{"formula": "hydroxylated α-cristobalite SiO₂(101) (single silanols, 4.9 OH/nm²)", "case": "Cl atom (in CHCl3MoO2; bonded to Mo; Cl-Mo 2.29 Å; one of 2 alike) of the adsorbed product of the step O-MoCl4* + HCOOH → O-MoCl3(O2CH)* + HCl (earlier: MoCl5 binds at O-H and loses Cl as HCl), at a coverage of 0.61/nm²", "xc": "r²SCAN+rVV10", "remark": "the product may have lower forms", "vertical distance above the highest heavy atom of the adsorbate-free surface [angstrom]": 1.3}
{"formula": "clean α-Al₂O₃(0001) slab", "case": "Cl atom (bonded to Hf, and to Al of the surface; Cl-Hf 2.59 Å, Cl-surface Al 2.27 Å; one of 2 alike) of intact adsorbed HfCl4, at a coverage of 0.73/nm²", "xc": "r²SCAN+rVV10", "remark": "at best metastable, as a reacted form is lower", "vertical distance above the highest heavy atom of the adsorbate-free surface [angstrom]": 2.4}
{"formula": "Mo(110) with half a monolayer of O adsorbed at three-fold hollows in a (2×1) pattern", "case": "F atom (bonded to Si; F-Si 1.61 Å) of intact adsorbed SiF4, at a coverage of 0.89/nm²", "xc": "r²SCAN+rVV10", "remark": "partly dissociated, with a bond stretched by over 18%; at best metastable, as a reacted form is lower", "vertical distance above the highest heavy atom of the adsorbate-free surface [angstrom]": 2.2}
{"formula": "hydroxylated m-HfO₂(1̄11) slab with 2.3 singly coordinated and 2.3 bridge-bonded OH groups per nm² of surface", "case": "N atom (in C4H11HfN2; bonded to 2 C and Hf, and to Hf of the surface; N-C 1.47 to 1.48 Å, N-Hf 2.16 Å, N-surface Hf 2.55 Å) of the adsorbed product of the step O-Hf(NMe2)3* → O-Hf(NMe2)(NMeCH2)* + HNMe2 (earlier: Hf(NMe2)4 binds at O-H and loses NMe2 as HNMe2), at a coverage of 0.76/nm²", "xc": "r²SCAN+rVV10", "remark": "the product may have lower forms", "vertical distance above the highest heavy atom of the adsorbate-free surface [angstrom]": 0.9}
{"formula": "bare Si(100), with buckled dimers (p(2×2))", "case": "Cl atom (in Cl5Si2; bonded to Si; Cl-Si 2.09 Å) of reacted Si2Cl6 (split into Cl5Si2 (on Si) and Cl (on Si)), coverage 0.85 per nm²", "xc": "r²SCAN+rVV10", "remark": "other products may be lower", "vertical distance above the highest heavy atom of the adsorbate-free surface [angstrom]": 1.8}
{"formula": "clean (0001) surface of ruthenium", "case": "F atom (bonded to Ta; F-Ta 1.88 Å) of intact adsorbed TaF5, at a coverage of 0.99/nm²", "xc": "r²SCAN+rVV10", "vertical distance above the highest heavy atom of the adsorbate-free surface [angstrom]": 4.2}
{"formula": "clean (111) surface of iridium", "case": "Cl atom (bonded to Mo, and to Ir of the surface; Cl-Mo 2.82 Å, Cl-surface Ir 2.36 Å) of intact adsorbed MoOCl4, at a coverage of 0.98/nm²", "xc": "r²SCAN+rVV10", "remark": "partly dissociated, with a bond stretched by over 18%; at best metastable, as a reacted form is lower", "vertical distance above the highest heavy atom of the adsorbate-free surface [angstrom]": 2.4}
{"formula": "pristine RuAl(110)", "case": "Ru atom (bonded to 7 C, and to 2 Al and 2 Ru of the surface) of intact adsorbed Ru(EtCp)2, at a coverage of 1.00/nm²", "xc": "r²SCAN+rVV10", "remark": "partly dissociated, with a bond stretched by over 18%; at best metastable, as a reacted form is lower", "vertical distance above the highest heavy atom of the adsorbate-free surface [angstrom]": 2.3}
{"formula": "pristine NiAl(110)", "case": "F atom (bonded to W, and to Al of the surface; F-W 2.18 Å, F-surface Al 1.80 Å; one of 2 alike) of intact adsorbed WF6, at a coverage of 1.08/nm²", "xc": "r²SCAN+rVV10", "remark": "partly dissociated, with a bond stretched by over 18%; may be in another magnetic state; at best metastable, as a reacted form is lower", "vertical distance above the highest heavy atom of the adsorbate-free surface [angstrom]": 1.8}